Calculated properties

Formula  Space group  System  Theory  Remark  Result
MgRuAs  P4/nmm  -  r2SCAN  -  density of states N(E) averaged over approximately EF ± 0.4 eV 0.454 states/eV per atom
TlFeBr3  Pnma  -  LDA  -  density of states N(E) averaged over approximately EF ± 0.4 eV 0.812 states/eV per atom; degree of spin polarisation around EF -99.99 %; maximum local spin moment 3.326 μB
Ta4Mo3Ir  Pmmm  neutral Ta vacancy (next to 2 Ir and 6 Mo), 32-atom cell  r2SCAN+SOC  -  density of states N(E) averaged over approximately EF ± 0.4 eV 0.621 states/eV per atom
W2TiMoS8  P3m1  neutral W-on-Ti antisite, 48-atom cell  r2SCAN+D3(BJ)+SOC  -  density of states N(E) averaged over approximately EF ± 0.4 eV 0.168 states/eV per atom
TaRh  P2_1/m  W_Ta, 1 of 16 replaced  HSE06  -  density of states N(E) averaged over approximately EF ± 0.4 eV 0.511 states/eV per atom
BaCaZn2Ga2  P-3m1  neutral V_Zn, periodic cell with 24 atoms  HSE06  -  density of states N(E) averaged over approximately EF ± 0.4 eV 0.429 states/eV per atom
Ba2Au4Ga3Sb  P-4m2  Ge_Sb, 1 of 4 replaced  N12  -  density of states N(E) averaged over approximately EF ± 0.4 eV 0.504 states/eV per atom
Y8SbTe4Se3  R-3m  neutral C interstitial, 32-atom cell  PBEsol  -  density of states N(E) averaged over approximately EF ± 0.4 eV 0.420 states/eV per atom
Nb2CuCS2  P3m1  neutral Cu_S (6-fold site), periodic cell with 24 atoms  LDA  -  density of states N(E) averaged over approximately EF ± 0.4 eV 0.278 states/eV per atom
VAu3  Pmmn  Ta_V, 1 of 8 replaced  TM  -  density of states N(E) averaged over approximately EF ± 0.4 eV 0.732 states/eV per atom; degree of spin polarisation around EF 11.32 %; total spin magnetic moment of the cell 2.042 μB; maximum local spin moment 2.087 μB
Ir4CuGa3  I4/mmm  neutral Cu-on-Ga antisite (8-fold site), 32-atom cell  MS0  -  density of states N(E) averaged over approximately EF ± 0.4 eV 0.555 states/eV per atom
Sr3InGaSn2  Imm2  -  MS0  -  density of states N(E) averaged over approximately EF ± 0.4 eV 0.316 states/eV per atom
BaAg6P2  P4/mmm  neutral P vacancy, 36-atom cell  HSE06  -  density of states N(E) averaged over approximately EF ± 0.4 eV 0.180 states/eV per atom
CoPt4Ni2Cu  P4mm  -  vdW-DF-C09  -  density of states N(E) averaged over approximately EF ± 0.4 eV 1.234 states/eV per atom; degree of spin polarisation around EF -34.93 %; maximum local spin moment 1.863 μB
Zr3Co2In3  P31m  neutral In_Co, periodic cell with 24 atoms  PBEsol  -  density of states N(E) averaged over approximately EF ± 0.4 eV 0.564 states/eV per atom
Ca4RuO6  R-3c  -  PBEsol  doubtful  density of states N(E) averaged over approximately EF ± 0.4 eV 0.293 states/eV per atom